Computed values

crystal & symmetry & case & functional & result \\
\hline
LaPd₂In & #194 & at 4 GPa & LDA & calculated band gap 0.00 eV \\
Au₂AgBi & #187 & - & GGA-PBEsol & volume 22.4 Å³/atom \\
ZrNbCN & #99 & P4mm atomic arrangement with 17% mixed pairs & PET-OMAD-S (machine-learned potential) & formation energy -1.20 eV/atom \\
Zn₅S₄Te & #119 & biaxial ε∥ = -4.5%, (001) plane & LDA & volume 19.4 Å³/atom \\